Computed values

Task: estimate the LAK on r2SCAN geometries result for an O atom (bonded to 1 In, 1 Ga and 1 Zn; 2.91 Å from the defect) at interstitial H (charge -1; as H on metal; nearest metals Zn at 1.7 Å, In at 1.9 Å, Zn at 2.6 Å, Zn at 3.4 Å and Ga at 3.4 Å) in amorphous form of InGaZnO4 (remark: such values missed their lab check; a learned potential made the glass; usually not the lowest form at this charge).
Answer: C_Q (e²qQ/h) of ¹⁷O 3.81 MHz